Calculated properties

compound, space group, case, theory, result
ordered In0.5Al0.5N, P3m1, "+3% strain along [0001], no Poisson relaxation", DFT (PBEsol), ⟨d_NN⟩ 1.996 angstrom; d_min(Al–first shell) 1.899 angstrom; largest Al–ligand distance in the first coordination shell 2.002 angstrom
ScGe2SbSe5, -, "freestanding sheet, -1.5% in-plane biaxial strain", DFT (PBEsol), ⟨d_NN⟩ 2.716 angstrom; thickness t measured between outermost atomic centres 13.16 angstrom; d_min(Se–first shell) 2.592 angstrom; largest Se–ligand distance in the first coordination shell 2.967 angstrom
NiAuAg6In4, Cm, "+2% biaxial strain in the (010) plane, other dimensions held", DFT (r2SCAN), ⟨d_NN⟩ 2.841 angstrom; d_min(In–first shell) 2.763 angstrom; largest In–ligand distance in the first coordination shell 3.382 angstrom
PbSnAs2, P-6m2, using the PbSnSb2 cell parameters, DFT (LDA), ⟨d_NN⟩ 2.972 angstrom; average distance from the As site to its 5 nearest neighbors 2.998 angstrom
TiSi2, Cmcm, using the HfSi2 cell parameters, DFT (PBE), ⟨d_NN⟩ 2.582 angstrom; average distance from the Ti site to its 10 nearest neighbors 2.793 angstrom
PtNi3Ga4, R3, "ε_biax = +1.5% in the (0001) plane, all other strains zero", DFT (PBE), ⟨d_NN⟩ 2.466 angstrom; d_min(Ni–first shell) 2.456 angstrom; largest Ni–ligand distance in the first coordination shell 2.982 angstrom
Li2RhGa, F-43m, on the lattice of Li2AuGa, DFT (PBE), ⟨d_NN⟩ 2.708 angstrom; average distance from the Rh site to its 8 nearest neighbors 2.708 angstrom
Zr10AlIn6Sn, P-31m, on the lattice of Zr10AlPb6Sn, DFT (r2SCAN), ⟨d_NN⟩ 2.925 angstrom; average distance from the In site to its 13 nearest neighbors 3.285 angstrom